First-principles data

At the DFT (PBEsol) level, Pd$_3$Fe intermetallic (space group P6$_3$/mmc, #194) shows an electronic density of states near the Fermi level (within about 0.2 eV) of 0.685 states/eV per atom, a spin polarization near the Fermi level of -49.03 % and a largest on-site spin moment of 3.179 μB. Experimentally, Pd3Fe (ordered, Pm-3m) has an ordered moment of 3.1 μB (for Fe).
According to WC, lithium cobalt nitride (LiCoN) (space group Pmn2$_1$, #31) (ε$_{biax}$ = +4.5% in the (010) plane, all other strains zero) has a calculated band gap of 0.0 eV.